Simulation summary

At the r²SCAN with HSE06 band edges level, a substitutional gallium impurity at the hafnium site in ordered Hf0.5Zr0.5O2 [P-1] (an ordered alloy, in the growth that favours it most, with chemical potentials relative to the elements of -3.57 eV for Ga and -9.21 eV for Hf) (remark: not checked against measurements) shows a defect formation energy ΔH_D,q (q = +1, E_F = E_V) of 1.56 eV.

At the r²SCAN+rVV10 with HSE06 band edges level, interstitial Ag in AlSb [F-43m] (in the growth that favours it most, with chemical potentials relative to the elements of 0 eV for Ag) (remark: a lower state may be missing; the guest may have taken a host atom's site; not checked against measurements) shows a defect formation energy ΔH_D,q (q = -1, E_F = E_V) of 3.30 eV.

According to r²SCAN+rVV10 with HSE06 band edges + a polaron self-interaction correction, a substitutional silver impurity at the cadmium site in ordered Mg0.75Cd0.25Te [P-43m] (an ordered alloy, in the growth that favours it most, with chemical potentials relative to the elements of -0.08 eV for Ag and -0.94 eV for Cd) (remark: not checked against measurements) has a defect formation energy ΔH_D,q (q = 0, E_F = E_V) of 0.91 eV.

At the hybrid DFT (HSE06) level, a substitutional palladium impurity at the barium site in rhombohedral TiBaO3 (with the pure elements as reservoirs) (remark: a hybrid suits this metal reservoir poorly; not checked against measurements) shows a defect formation energy ΔH_D,q (q = -2, E_F = E_V) of 13.24 eV.

According to r²SCAN+rVV10 with HSE06 band edges + a hydrogenic model with r²SCAN's band mass, Zn on Sb's site in BiSbTe3 [P2/m] (an ordered alloy, in the growth that favours it most, with chemical potentials relative to the elements of -1.07 eV for Zn and -0.33 eV for Sb) (remark: an unsure finite-size correction; not checked against measurements) has a defect formation energy ΔH_D,q (q = 0, E_F = E_V) of 0.75 eV.

At the r²SCAN+rVV10 with HSE06 band edges level, the manganese interstitial in α-As2Te3 [C2/m] (in the growth that favours it most, with chemical potentials relative to the elements of -1.32 eV for Mn) (remark: a lower state may be missing; not checked against measurements) shows a defect formation energy ΔH_D,q (q = +2, E_F = E_V) of 0.23 eV, a defect formation energy ΔH_D,q (q = +1, E_F = E_V) of 0.97 eV, a defect formation energy ΔH_D,q (q = 0, E_F = E_V) of 1.45 eV, a defect formation energy ΔH_D,q (q = -1, E_F = E_V) of 2.26 eV and an E_form (E_F at midgap) of 0.99 eV.

At the r²SCAN with HSE06 band edges level, a substitutional niobium impurity at the carbon site in 4H-SiC (on the 2a site with 4 Si neighbours at a mean 1.89 Å, in the growth that favours it most, with chemical potentials relative to the elements of -1.08 eV for Nb and -0.33 eV for C) (remark: not converged with the cell's size; not checked against measurements) shows a defect formation energy ΔH_D,q (q = -2, E_F = E_V) of 16.64 eV.

According to r²SCAN with HSE06 band edges + a hydrogenic model with r²SCAN's band mass, interstitial Li in MgZnO2 [Pmc21] (an ordered alloy, in the growth that favours it most, with chemical potentials relative to the elements of -1.38 eV for Li) (remark: a lower state may be missing; the host itself is unstable; the chemical potentials are unsure; not checked against measurements) has a defect formation energy ΔH_D,q (q = 0, E_F = E_V) of 1.83 eV.

According to r²SCAN+rVV10 with HSE06 band edges, the manganese interstitial in romarchite (SnO) (in the growth that favours it most, with chemical potentials relative to the elements of -1.19 eV for Mn) (remark: an unsure finite-size correction; a lower state may be missing; not checked against measurements) has a defect formation energy ΔH_D,q (q = +2, E_F = E_V) of 3.30 eV, a defect formation energy ΔH_D,q (q = +1, E_F = E_V) of 2.77 eV and an E_form (E_F at midgap) of 2.91 eV.

At the r²SCAN with HSE06 band edges + a polaron self-interaction correction level, a substitutional lithium impurity at the aluminum site in ordered Ga0.75Al0.25P [P-43m] (an ordered alloy, in the growth that favours it most, with chemical potentials relative to the elements of -1.19 eV for Li and -1.38 eV for Al) (remark: not converged with the cell's size; not checked against measurements) shows a defect formation energy ΔH_D,q (q = -1, E_F = E_V) of 3.04 eV.

According to r²SCAN with HSE06 band edges, a substitutional phosphorus impurity at the bismuth site in Aurivillius-phase Ta2Bi2SrO9 [Cmc21] (in the growth that favours it most, with chemical potentials relative to the elements of -3.95 eV for P and 0 eV for Bi) (remark: not checked against measurements) has a defect formation energy ΔH_D,q (q = +2, E_F = E_V) of -2.24 eV, a defect formation energy ΔH_D,q (q = +1, E_F = E_V) of 0.62 eV, a defect formation energy ΔH_D,q (q = 0, E_F = E_V) of 3.45 eV and an E_form (E_F at midgap) of 1.53 eV.

At the r²SCAN+rVV10 with HSE06 band edges + a hydrogenic model with r²SCAN's band mass level, a substitutional germanium impurity at the bismuth site in rhombohedral Bi2Te3 (in the growth that favours it most, with chemical potentials relative to the elements of 0 eV for Ge and -0.41 eV for Bi) (remark: not checked against measurements) shows a defect formation energy ΔH_D,q (q = 0, E_F = E_V) of 0.68 eV.

At the r²SCAN+rVV10 with HSE06 band edges level, a substitutional oxygen impurity at the selenium site in antimonselite (Sb2Se3) (on the 4c site with 3 Sb neighbours at a mean 2.76 Å, in the growth that favours it most, with chemical potentials relative to the elements of -2.42 eV for O and -0.48 eV for Se) (remark: a lower state may be missing; not checked against measurements) shows a defect formation energy ΔH_D,q (q = 0, E_F = E_V) of 0.80 eV and an E_form (E_F at midgap) of 0.80 eV.

According to r²SCAN+rVV10 with HSE06 band edges, a substitutional strontium impurity at the zinc site in ZnTe (in the growth that favours it most, with chemical potentials relative to the elements of -2.98 eV for Sr and 0 eV for Zn) (remark: not converged with the cell's size; not checked against measurements) has a defect formation energy ΔH_D,q (q = 0, E_F = E_V) of 1.98 eV and an E_form (E_F at midgap) of 1.98 eV.

According to r²SCAN with HSE06 band edges, interstitial Ta in rhombohedral LaAlO3 [R-3c] (in the growth that favours it most, with chemical potentials relative to the elements of 0 eV for Ta) (remark: a lower state may be missing; the guest may have taken a host atom's site; an unsure finite-size correction; not checked against measurements) has a defect formation energy ΔH_D,q (q = +5, E_F = E_V) of -7.98 eV, a defect formation energy ΔH_D,q (q = +4, E_F = E_V) of -4.71 eV and an E_form (E_F at midgap) of 5.32 eV.

At the hybrid DFT (HSE06) level, a substitutional antimony impurity at the phosphorus site in ordered In0.5Al0.5P [P-4m2] (with the pure elements as reservoirs) (remark: not converged with the cell's size; not checked against measurements) shows a defect formation energy ΔH_D,q (q = +1, E_F = E_V) of 0.99 eV.